Crystal  System  Method  Remark  QCC C_Q for In-115 [MHz]
amorphous InGaZnO4 of low density (5.53 g/cm³)  In atom (bonded to 5 O at 2.06 to 2.40 Å), defect-free, quenched sample 6  r2SCAN with semicore states  such values missed their lab check, which had only other elements; a learned potential made the glass  -348